Compound, Case, Theory, Remark, Result
(101) face of alpha-cristobalite SiO2 carrying 4.9 hydroxyls per square nanometre as single silanols, "N atom (bonded to 2 C and Ga) of intact adsorbed Ga(NMe2)3, coverage 0.61 per nm²", r2SCAN ΔSCF on r2SCAN+rVV10 geometries, "not checked against measurements; at best metastable, as a reacted form is lower", core-level N 1s binding-energy shift (relative to N bonded to 2 C and Ga in gaseous Ga(NMe2)3) 0.12 eV; initial-state part of the N 1s shift (relative to N bonded to 2 C and Ga in gaseous Ga(NMe2)3) 0.68 eV; final-state (screening) part of the N 1s shift (relative to N bonded to 2 C and Ga in gaseous Ga(NMe2)3) -0.56 eV
amorphous HfO2 with 6.7 OH per nm², "N atom (bonded to H and 2 C; donating an H bond to O) of intact adsorbed imidazole, coverage 0.84 per nm²", PBEsol ΔSCF on r2SCAN+rVV10 geometries, "not checked against measurements; one small patch, and a learned potential made the glass", core-level N 1s binding-energy shift (relative to N bonded to H and 2 C in gaseous imidazole) -1.00 eV
(0001) face of beta-Si3N4 bearing 6.0 NH2 and 6.0 NH species per square nanometre, "N atom (in C3H9AlNO; bonded to 2 H and Al) of the adsorbed product of the step N-AlMe(OiPr)* + NH3 → N-Al(NH2)(OiPr)* + CH4 (earlier: AlMe2(OiPr) monomer binds at N-H and loses Me as CH4), coverage 0.67 per nm²", r2SCAN ΔSCF on r2SCAN+rVV10 geometries, not checked against measurements; the product may have lower forms, "N 1s BE shift from N with 3 bonded H neighbors in NH3 vapor -4.04 eV; N 1s XPS shift due to initial-state effects, relative to N with 3 bonded H neighbors in NH3 vapor -1.72 eV; N 1s BE shift due to final-state effects, referenced to N with 3 bonded H neighbors in NH3 vapor -2.32 eV"